DFT results

Within HSE06, on r2SCAN+rVV10's cells, tetragonal WO3 (space group P4/ncc) is found to have a change in the HSE06 band gap for 1% of stretch in the plane of -107 meV.
Within DFT (r2SCAN), GeTcO4 (space group I41md) is found to have a formation energy of -1.71 eV per atom.
V3Zn2N (space group P4_132, cubic) was studied in DFT (r2SCAN), where its bulk modulus equals 210 GPa.
CaSiO3 (space group Imma) was studied in hybrid DFT (HSE06), where its calculated band gap equals 5.99 eV.
Mn2MoO5 (space group I4_1/amd, tetragonal) was studied in hybrid DFT (HSE06), where its mean altermagnetic splitting in HSE06 equals 0.045 eV.
the AsSeS (111) surface (space group C2/m, monoclinic) was studied in r2SCAN+rVV10 (remark: perhaps lowered by a distortion), where its surface energy equals 0.15 J/m².
Within DFT (r2SCAN), ZrNb3Fe6Ga2 (space group P3m1, trigonal) is found to have a magnetic moment of 0.01 μB per atom.
Within DFT (r2SCAN), Ag2GaAlO4 (space group P21/m) is found to have a density of 6.80 g/cm³, an energy above competing phases of 4 meV/atom and a cohesive energy of 4.74 eV/atom.
Within DFT (r2SCAN), Cu2RhO2F (space group C2/m, monoclinic) is found to have a volume of 12.2 Å³ per atom.
Within DD-r2SCANH with spin-orbit coupling, Ca3AlAs3 (space group Pnma, orthorhombic) is found to have a calculated band gap of 1.53 eV.
Within DFT (r2SCAN), Ba2Al2Se5 (space group C2/c, monoclinic) is found to have a formation energy of -1.69 eV per atom.
BaYCuO3 (space group Pnma, orthorhombic) was studied in DFT (r2SCAN), where its calculated band gap equals 3.21 eV.